| compound | case | method | calculated direct band gap [eV] |
|---|---|---|---|
| HgGeS | (11-20)-oriented film, around 9 angstroms thick, outermost germanium swapped out for tin | HSE | 1.341 |